Simulation summary

Crystal & Theory & Remark & Length of the breaking Mo-N bond in the transition state [angstrom] & d(N–H) at the transition state for the incipient bond [angstrom] & Magnitude of the TS imaginary frequency with the slab atoms held fixed [cm^-1] & Bader charge on the adsorbate in the transition state (net) [e] & ZPE difference between transition state and initial state [eV] \\
\hline
reaction Mo(N(CH3)2)4* + H* → Mo(N(CH3)2)3* + HN(CH3)2* on Mo/Si-terminated tetragonal MoSi2(110) & rev-vdW-DF2 & the saddle is only one stage's, and another may be higher; DFT didn't follow the whole path & 2.42 & 1.39 & 1094 & -0.41 & 0.01 \\